r2SCAN predicts that a (110) thin film of TiNbVIr intermetallic (t ≈ 13 Å, outermost Ir atoms replaced with Co) has a work function of 4.32 eV.